Computed values

Li5Pb2Cl13 (P-1); HSE06 hybrid DFT; theoretical minimum direct energy gap 2.41 eV
cubic (3C) AlGaN2 film 20 microns thick with a dopant density of 2.8 x 10^16 cm^-3; VASP (PBE); breakdown voltage 711 V; log10 of the tunneling current density at breakdown -4.21 A/cm²; drift velocity of electrons at breakdown 0.960 10⁷ cm/s
CuI doped to 10^16 cm⁻³ with sodium and grown at 200 °C with the anion chemical potential a fraction 0.69 of the way from the anion-poor to the anion-rich limit; VASP (PBEsol with hybrid band edges); log₁₀(p/cm⁻³) 18.53; acceptor binding energy 0.150 eV; log₁₀ of the concentration of compensating charges in cm⁻³ 16.51; supersaturation Δμ 0.0299 eV
triclinic O1 Ra1 S3 W1 (#1); HSE06 hybrid DFT; theoretical minimum direct energy gap 2.98 eV
MoAlB MAB phase, (010) surface plane; DFT (PBE); work function φ 3.3 eV
orthorhombic Hf1 Pb1 Pt1 (#63); r²SCAN+rVV10; V/N 22 Å³ per atom
rhombohedral C1 Cl1 Gd2 (#166); r2SCAN meta-GGA; elongation of the equilibrium crystal habit 1; flatness of the equilibrium crystal shape 2.29; surface area fraction of the dominant form on the equilibrium crystal shape 43 %; surface energy weighted by Wulff facet area fractions 0.73 J m-2; energy of formation of a 5 nm nanocrystal -1.140 eV per atom; ECS sphericity 0.81
3-fold coordinated fluorine atom in a 4 nm HfO2 dielectric (1.205 nm SiO2 underlayer, +0.4 V dipole); HSE06 trap levels in multiphonon rate equations with Poisson's equation; log₁₀(ΔV_th/mV) -0.242
triclinic Ba4 Bi2 Co4 O13 (#1); r²SCAN+U; density ρ 6.83 g/cm3
tetragonal Hf3 K1 Sb2 (#123); r²SCAN+rVV10; density ρ 8.76 g/cm3; cohesion energy 4.96 eV per atom; D(E_F) 0.51 per eV per atom
ScIr2 (P63/mmc), (10-12) surface; RPBE; C adsorption energy (RPBE) 1.56 eV
Y2BrF5 (P-3); r2SCAN meta-GGA; K_0 41 GPa
cubic Au1 Li2 Sn1 (#216), (110) surface plane; r2SCAN meta-GGA; work function φ 4.1 eV
monoclinic B1 H3 Na1 (#15); r2SCAN meta-GGA; V/N 9 Å³ per atom
BaBrCl (P4/nmm); r2SCAN meta-GGA; formation enthalpy -2.7 eV per atom
A-type CoSi2/Si with P on 1/3 of the sites in plane 1 at a doping level of 2.5 × 10²⁰/cm³; VASP (PBE); electron barrier height 0.0990 eV; Fermi-level penetration into the slab's own bands 0.00 eV; base-10 logarithm of the contact resistivity to p-type material -8.43 Ω cm²